Computed values

[PBE+D3(BJ)] S5 Te3 V2 W2 (space group Cm), (100) biaxial strain, ε = -1.2%: energy relative to the unstrained cell = 3.634 meV/atom, mean in-plane stress, positive in tension = -1.843 GPa
[SevenNet-0 (machine-learned potential)] Ta2WRu9 (space group P4/mmm), +0.5% biaxial strain in the (001) plane: energy relative to the unstrained cell = 0.321 meV/atom, mean in-plane stress, positive in tension = 0.686 GPa
[rVV10] ordered W₀.₂₅Mo₀.₇₅O₃ (space group Pm), uniaxial [100] strain of +1%: energy relative to the unstrained cell = 0.596 meV/atom, uniaxial stress, positive in tension = 1.431 GPa
[PBE+D3(BJ)] Ga1 In1 Se1 Te1 (space group Cm), (100) biaxial strain, ε = -0.75%: energy relative to the unstrained cell = 0.939 meV/atom, mean in-plane stress, positive in tension = -0.599 GPa